Computed values

At the DFT (r2SCAN) level, K4Ag2SbBi (Amm2) shows a hole mass (harmonic mean over directions) of 1.410 m_e, a shear modulus (Hill average) of 9.30 GPa, a Young's modulus (Hill average) of 23.91 GPa, a Poisson's ratio (Hill average) of 0.285, a longitudinal speed of sound in a polycrystal of 2.726 km/s and a transverse speed of sound in a polycrystal of 1.494 km/s.
At the DFT (LDA) level, a free-standing 2D crystal of LiSnBr3 (Cmc21, no. 36) (2-layer slab) shows a hole mass (harmonic mean over directions) of 1.543 m_e.
At the r2SCAN+rVV10 level, Al3PAs2 (C2, no. 5) shows a hole mass (harmonic mean over directions) of 0.298 m_e.
According to DFT (LDA), B5P2AsBiSb (P1) has a hole mass (harmonic mean over directions) of 0.347 m_e.
At the DFT (PBEsol) level, Ag2Ga2STe3 (C2) shows a hole mass (harmonic mean over directions) of 0.127 m_e, a shear modulus (Hill average) of 18.46 GPa, a Young's modulus (Hill average) of 49.58 GPa, a Poisson's ratio (Hill average) of 0.343, a longitudinal speed of sound in a polycrystal of 3.632 km/s and a transverse speed of sound in a polycrystal of 1.776 km/s.
According to DFT (r2SCAN), ScGaSi2O7 (C2, no. 5) has a hole mass (harmonic mean over directions) of 2.163 m_e, a shear modulus (Hill average) of 79.06 GPa, a Young's modulus (Hill average) of 206.8 GPa, a Poisson's ratio (Hill average) of 0.308, a longitudinal speed of sound in a polycrystal of 8.518 km/s and a transverse speed of sound in a polycrystal of 4.488 km/s.
According to rVV10, Li2UBr6 (P-31c) (remark: not the ground state; doubtful) has a hole mass (harmonic mean over directions) of 8.248 m_e.
According to DFT (PBEsol), Al3Ga2N3As2 (C2) (remark: doubtful) has a hole mass (harmonic mean over directions) of 2.378 m_e.